| Formula | Space group | Theory | Result |
|---|---|---|---|
| OsLa6Cs4Br13 | #2 | r2SCAN+rVV10 | opposite-spin valence band edge below the VBM 0.16 eV; energy of the other spin channel's band edge above the conduction band minimum 0.36 eV |
| Rb2BrF7 | C2/c | DFT-r2SCAN | effective electron mass in the b direction 3.5 m_0; conduction-band effective mass at 2° from the c axis 19 m_0 |
| IrPd5 | P-6m2 | DFT-r2SCAN | average volume of iridium atoms by Bader partitioning 15.4 Å3; average volume of palladium atoms by Bader partitioning 14.8 Å3 |
| GaAg2Ca2 | #71 | DFT-r2SCAN | bulk resistivity times mean free path along the axis where the product is largest 37.8 ×10⁻¹⁶ Ω m² |
| ScZr6In | P-6m2 | DFT-r2SCAN | volume 23.0 Å^3/atom |
| Cu4NiY5 | #123 | DFT-r2SCAN | ΔEf -0.24 eV/atom |
| InICl2 | #2 | r2SCAN+rVV10 | ΔEf -1.17 eV/atom |
| C28H34CuN4O6 | #2 | r2SCAN+rVV10 | rigidity modulus 5.4 GPa; Young's modulus E 14.3 GPa; Poisson's coefficient ν 0.33; theoretical density 1.46 g cm⁻³; incompressibility K 10.8 GPa; universal anisotropy factor AU 4.8 |
| HfMn2Sr3O9 | #164 | r2SCAN+U shifted to the HSE06 gap | optical absorption edge at 1 μm⁻¹ (direct transitions only) 3.52 eV; theoretical absorption threshold measured from the band-gap energy 0.35 eV; optical absorption edge at 10 μm⁻¹ (direct transitions only) 3.73 eV; direct absorption coefficient at 589 nm 0.00 per μm; η_max of an ideal 0.5 μm thick solar cell (direct transitions only) 1.2 % |
| GaCuIrCa2 | #44 | DFT-r2SCAN | bulk resistivity times mean free path along the axis where the product is largest 28.7 ×10⁻¹⁶ Ω m² |
| ScIrBi | F-43m | DFT-r2SCAN | plasma frequency 4.42 eV; r.m.s. Fermi speed 4.57 ×10⁵ m/s; interconnect figure of merit ρλ 12.0 ×10⁻¹⁶ Ω m² |
| MoCa2SrN4 | #61 | DFT-r2SCAN | Mo 4d orbital occupancy per atom 3.9; occupied Mo 4d band center relative to the valence band maximum -3.18 eV; N 2p orbital occupancy per atom 4.4; occupied N 2p band center relative to the valence band maximum -1.62 eV |
| InMgNaCl6 | #163 | r2SCAN+rVV10 | volume 24.0 Å^3/atom |
| In2Pb2Si2O9 | #33 | DFT-r2SCAN | E_hull 0.0 meV per atom; atomisation energy per atom 5.23 eV/atom; theoretical density 6.52 g cm⁻³; ΔEf with SOC -2.168 eV/atom |
| InAg4Ba5 | #123 | DFT-r2SCAN | volume-specific absorption cross-section σ_abs/V of a small sphere in H₂O (400–700 nm) 24 μm²/μm³; volume-specific absorption cross-section σ_abs/V of a small sphere in H₂O (700–1350 nm) 14 μm²/μm³ |
| AlZnAgF6 | #163 | DFT-r2SCAN | shortest Al–F bond length 1.81 Å; shortest Zn–F bond length 2.03 Å; shortest Ag–F bond length 2.47 Å |